First-principles data

## HfTiGeSi3 (C2), (100) surface, 4.3 Å film
DFT (PBEsol) results
mean distance to the closest neighbouring atom: 2.516 angstrom
extent of the slab's atomic coordinates along the surface normal: 2.858 angstrom
shortest interatomic distance d_min: 2.458 angstrom

## ZrSSe (P63mc), sheet, 2 layers
PBE+D3(BJ) results
mean distance to the closest neighbouring atom: 2.614 angstrom
separation of the outermost nuclei along the surface normal: 9.473 angstrom
average interlayer distance d: 6.215 angstrom

## scheelite-type silver perrhenate, (001) slab, slab thickness = 8.5 Å
r2SCAN meta-GGA results
mean distance to the closest neighbouring atom: 1.874 angstrom
extent of the slab's atomic coordinates along the surface normal: 7.820 angstrom
shortest interatomic distance d_min: 1.733 angstrom

## CaInAl2As (No. 156), (11-20) slab, slab thickness = 4.4 Å
DFT (PBE) results
mean distance to the closest neighbouring atom: 2.684 angstrom
extent of the slab's atomic coordinates along the surface normal: 3.526 angstrom
shortest interatomic distance d_min: 2.536 angstrom

## indium monotelluride (InTe) (No. 187), two-dimensional (2D) nanosheet, 1L
PBE+D3(BJ) results
mean distance to the closest neighbouring atom: 2.824 angstrom
separation of the outermost nuclei along the surface normal: 5.600 angstrom
a-axis lattice constant: 4.313 angstrom

## t-hafnium oxide, (100) slab, slab thickness = 8.9 Å
DFT (PBEsol) results
mean distance to the closest neighbouring atom: 2.038 angstrom
extent of the slab's atomic coordinates along the surface normal: 7.242 angstrom
shortest interatomic distance d_min: 1.991 angstrom

## MnCoSeTe (No. 156), (11-20) slab, slab thickness = 8.0 Å
DFT (PBE) results
remark: doubtful
mean distance to the closest neighbouring atom: 2.469 angstrom
extent of the slab's atomic coordinates along the surface normal: 6.763 angstrom
shortest interatomic distance d_min: 2.347 angstrom

## Ti2CO (R-3m), (11-20) surface, 6.0 Å film
DFT (PBEsol) results
mean distance to the closest neighbouring atom: 2.025 angstrom
extent of the slab's atomic coordinates along the surface normal: 4.601 angstrom
shortest interatomic distance d_min: 1.989 angstrom

## stishovite (silica), (001) slab, slab thickness = 8.1 Å
DFT (PBE) results
mean distance to the closest neighbouring atom: 1.702 angstrom
extent of the slab's atomic coordinates along the surface normal: 7.000 angstrom
shortest interatomic distance d_min: 1.666 angstrom

## CrAu4 (I4/m), (110) surface, 13.8 Å film
DFT (PBE) results
mean distance to the closest neighbouring atom: 2.838 angstrom
extent of the slab's atomic coordinates along the surface normal: 12.66 angstrom
shortest interatomic distance d_min: 2.777 angstrom

## PtCo2Si6 (No. 71), (001) slab, slab thickness = 11.4 Å
DFT (PBEsol) results
mean distance to the closest neighbouring atom: 2.295 angstrom
extent of the slab's atomic coordinates along the surface normal: 9.581 angstrom
shortest interatomic distance d_min: 2.236 angstrom

## Ta3CN2 (No. 38), (010) slab, slab thickness = 18.5 Å
DFT (PBE) results
mean distance to the closest neighbouring atom: 2.075 angstrom
extent of the slab's atomic coordinates along the surface normal: 17.47 angstrom
shortest interatomic distance d_min: 1.977 angstrom

## WAlN2 (No. 156), (11-20) slab, slab thickness = 9.0 Å
DFT (PBE) results
mean distance to the closest neighbouring atom: 1.892 angstrom
extent of the slab's atomic coordinates along the surface normal: 7.745 angstrom
shortest interatomic distance d_min: 1.830 angstrom

## MgPbO2 (No. 129), (100) slab, slab thickness = 6.0 Å
DFT (PBEsol) results
mean distance to the closest neighbouring atom: 2.120 angstrom
extent of the slab's atomic coordinates along the surface normal: 3.970 angstrom
shortest interatomic distance d_min: 1.987 angstrom

## tin dioxide (SnO2) (No. 154), (0001) slab, slab thickness = 14.6 Å
r2SCAN meta-GGA results
mean distance to the closest neighbouring atom: 1.939 angstrom
extent of the slab's atomic coordinates along the surface normal: 12.21 angstrom
shortest interatomic distance d_min: 1.915 angstrom

## lithium nickel oxide (LiNiO2) (No. 12), (100) slab, slab thickness = 7.1 Å
DFT (PBEsol) results
mean distance to the closest neighbouring atom: 1.858 angstrom
extent of the slab's atomic coordinates along the surface normal: 6.713 angstrom
shortest interatomic distance d_min: 1.805 angstrom

## CdSe2O5 (No. 15), (001) slab, slab thickness = 5.2 Å
DFT (PBEsol) results
mean distance to the closest neighbouring atom: 1.764 angstrom
extent of the slab's atomic coordinates along the surface normal: 4.510 angstrom
shortest interatomic distance d_min: 1.669 angstrom

## LaScSb (I4/mmm), (100) surface, 4.5 Å film
DFT (PBEsol) results
mean distance to the closest neighbouring atom: 3.023 angstrom
extent of the slab's atomic coordinates along the surface normal: 2.455 angstrom
shortest interatomic distance d_min: 2.929 angstrom

## Ca3BN3 (No. 123), (110) slab, slab thickness = 10.1 Å
DFT (PBE) results
mean distance to the closest neighbouring atom: 1.892 angstrom
extent of the slab's atomic coordinates along the surface normal: 7.586 angstrom
shortest interatomic distance d_min: 1.355 angstrom

## Al2NP (R-3m), (11-20) surface, 7.8 Å film
DFT (PBEsol) results
mean distance to the closest neighbouring atom: 2.086 angstrom
extent of the slab's atomic coordinates along the surface normal: 6.832 angstrom
shortest interatomic distance d_min: 1.936 angstrom

## beta-iron monoboride, (001) slab, slab thickness = 8.0 Å
DFT (PBE) results
mean distance to the closest neighbouring atom: 1.913 angstrom
extent of the slab's atomic coordinates along the surface normal: 6.995 angstrom
shortest interatomic distance d_min: 1.664 angstrom

## Ru2GeSi (No. 4), (001) slab, slab thickness = 4.8 Å
DFT (PBEsol) results
mean distance to the closest neighbouring atom: 2.428 angstrom
extent of the slab's atomic coordinates along the surface normal: 3.676 angstrom
shortest interatomic distance d_min: 2.373 angstrom

## Hf2TiN3 (No. 71), (010) slab, slab thickness = 6.7 Å
DFT (PBE) results
mean distance to the closest neighbouring atom: 2.160 angstrom
extent of the slab's atomic coordinates along the surface normal: 4.661 angstrom
shortest interatomic distance d_min: 2.037 angstrom

## TiVO4 (P-421m), (100) surface, 9.1 Å film
DFT (PBEsol) results
mean distance to the closest neighbouring atom: 1.824 angstrom
extent of the slab's atomic coordinates along the surface normal: 8.784 angstrom
shortest interatomic distance d_min: 1.739 angstrom